crystal; symmetry; functional; result
LiCe₃Pa₃S₈; R-3m, no. 166; r²SCAN; "Fermi-level DOS projected onto Ce 5d orbitals (per eV per Ce atom) 0.46; Fermi-level DOS projected onto Ce 4f orbitals (per eV per Ce atom) 0.27; Fermi-level DOS projected onto Pa 6d orbitals (per eV per Pa atom) 0.33; Fermi-level DOS projected onto Pa 5f orbitals (per eV per Pa atom) 0.58; Fermi-level DOS projected onto S 3p orbitals (per eV per S atom) 0.019"
ordered LiMg₀.₂₅Cd₀.₇₅; P-4m2, no. 115; r²SCAN; Fermi-level DOS projected onto Cd 4d orbitals (per eV per Cd atom) 0.004